First-principles data

* Al3 As1 Ga1 Sb3 (space group R3m, rhombohedral), point defect Hg_Ga, substitution level 1/4: DFT-r2SCAN (remark: doubtful) substitutional energy 1.17 eV
* Ge5 Ni4 Pt4 Si3 (space group Cm, monoclinic), point defect Co_Ni (next to 3 Ge and 3 Si), substitution level 1/8: SevenNet-l3i5 (machine-learned potential) substitutional energy 0.02 eV
* In2Si2O7 (space group C2/m), Au substituting for In, 1 in 6: r²SCAN+rVV10 substitutional energy 6.19 eV
* PtCu3 intermetallic (space group Pm-3m, cubic), point defect Zr_Cu, substitution level 1/24: DFT-r2SCAN substitutional energy -1.64 eV
* Ca5Ga3 intermetallic (space group Fmmm, orthorhombic), point defect Ba_Ca (4-fold site), substitution level 1/20: DFT-HSE06 (remark: doubtful: it includes the strain energy of another functional's geometry) substitutional energy 0.39 eV
* LaAg4Zn intermetallic (space group F-43m, cubic), point defect Zr_La, substitution level 1/4: vdW-DF3-opt2 (remark: doubtful: it includes the strain energy of another functional's geometry) substitutional energy 1.69 eV
* La6SnBi intermetallic (space group P4/mmm, tetragonal), point defect Mg_Sn, substitution level 1/4: DFT-r2SCAN substitutional energy 2.19 eV
* strontium tantalum oxide (SrTa4O11) (space group P6322, hexagonal), point defect C_O (site 3 of 3), substitution level 1/22: MACE-MPA-0 (machine-learned potential) substitutional energy 7.84 eV
* Ti2Pt2Cu2InAl (space group P-4m2), Nb substituting for Ti (14-fold site), 1 in 8: DFT-PBEsol substitutional energy 0.81 eV
* orthorhombic strontium hafnate (space group Pnma, orthorhombic), point defect Mg_Hf, substitution level 1/8: MS0 (remark: doubtful: it includes the strain energy of another functional's geometry) substitutional energy 7.93 eV
* lead cadmium selenide (PbCd5Se6) (space group R3, rhombohedral), point defect S_Se (site 2 of 4), substitution level 1/24: r²SCAN+rVV10+SOC (remark: doubtful: it includes the strain energy of another functional's geometry) substitutional energy -0.09 eV
* niobium tungsten rhenium selenide (Nb2WReSe8) (space group Pmm2, orthorhombic), point defect Ta_Re, substitution level 1/4: DFT-r2SCAN (remark: doubtful: it includes the strain energy of another functional's geometry) substitutional energy -3.39 eV
* AuSnBi intermetallic (space group P3m1, trigonal), point defect Sb_Sn, substitution level 1/9: DFT-r2SCAN substitutional energy -0.05 eV
* iron germanide (Fe13Ge3) (space group Pm-3m, cubic), point defect Sb_Ge, substitution level 1/6: PET-OMat-S (machine-learned potential) substitutional energy 0.85 eV
* chromium iron antimonide (CrFe3Sb4) (space group P-3m1, trigonal), point defect In_Sb (next to 3 Cr and 3 Fe), substitution level 1/16: TM (remark: doubtful: it includes the strain energy of another functional's geometry) substitutional energy 0.08 eV
* 4Hb-tantalum disulfide, point defect Au_Ta (site 1 of 2), substitution level 1/12: N12 (remark: doubtful: it includes the strain energy of another functional's geometry) substitutional energy 5.01 eV
* HfZr4N4 (space group I4/m), Bi substituting for Hf, 1 in 4: DFT-HSE06 (remark: doubtful: it includes the strain energy of another functional's geometry) substitutional energy 4.99 eV
* Si6C (space group R3m), Al substituting for C (site 1 of 2), 1 in 8: AM05 (remark: doubtful: it includes the strain energy of another functional's geometry) substitutional energy -0.83 eV
* barium magnesium gold germanide (Ba2MgAu4Ge3) (space group C222, orthorhombic), point defect As_Ge (5-fold site), substitution level 1/9: DFT-HSE06 (remark: doubtful: it includes the strain energy of another functional's geometry) substitutional energy -0.49 eV
* As4 Ga3 In3 Sb2 (space group Pm, monoclinic), point defect Te_As (site 4 of 4), substitution level 1/8: DFT (LDA) (remark: doubtful) substitutional energy 0.18 eV
* ScCu9Ga2 intermetallic (space group C2/m, monoclinic), point defect Hg_Ga, substitution level 1/6: DFT-PBEsol substitutional energy 0.28 eV
* rock-salt zirconium carbide (space group Fm-3m, cubic), point defect Nb_Zr, substitution level 1/16: rev-vdW-DF2 (remark: doubtful: it includes the strain energy of another functional's geometry) substitutional energy 0.48 eV
* indium sulfide (In3S4) (space group I41/amd, tetragonal), point defect Cr_In (6-fold site), substitution level 1/12: DFT-r2SCAN (remark: doubtful: it includes the strain energy of another functional's geometry) substitutional energy -1.04 eV
* scandium bismuth aluminum oxide (ScBi2AlO6) (space group P21/c, monoclinic), point defect Si_Bi, substitution level 1/8: DFT-HSE06 (remark: doubtful: it includes the strain energy of another functional's geometry) substitutional energy -2.77 eV
* NaCl-type gallium telluride, point defect In_Ga, substitution level 1/27: DFT-PBEsol (remark: doubtful) substitutional energy -0.07 eV
* yttrium scandium oxide (Y3ScO6) (space group R-3, rhombohedral), point defect Ge_Sc (site 1 of 2), substitution level 1/4: DFT-r2SCAN substitutional energy 7.43 eV
* magnesium tetraboride (MgB4) (space group Pnma, orthorhombic), point defect Be_Mg, substitution level 1/8: DFT-PBEsol substitutional energy 1.53 eV
* Al5N4As (space group Cm), Sn substituting for Al (next to 4 N), 1 in 15: DFT-HSE06 substitutional energy 4.52 eV
* YbPdCu4 intermetallic (space group F-43m, cubic), point defect Ca_Yb, substitution level 1/4: DFT-HSE06 substitutional energy 0.04 eV
* TiTaRu2 (space group Cmmm), Mn substituting for Ru (site 1 of 2), 1 in 12: DFT-HSE06 (remark: doubtful: it includes the strain energy of another functional's geometry) substitutional energy 1.61 eV
* Rb2NaTlF6 (space group Fm-3m), Pb substituting for Tl, 1 in 4: optB88-vdW (remark: doubtful: it includes the strain energy of another functional's geometry) substitutional energy -0.48 eV
* Ca5In intermetallic (space group P4/mmm, tetragonal), point defect Mg_In, substitution level 1/4: DFT-r2SCAN substitutional energy 0.97 eV